Task: estimate the HSE06 ΔSCF on r²SCAN geometries result for the vacancy–vacancy complex (V<sub>Ga</sub>–V<sub>P</sub>) in gallium phosphide (charge -2, atom: P with 3 Ga at 2.31 to 2.32 Å, 2.1 Å from the defect) (remark: such values missed their lab check, which had only other elements; one k-point can split like atoms by about 0.3 eV).
Answer: change in phosphorus 2p binding energy from its perfect-crystal value -1.47 eV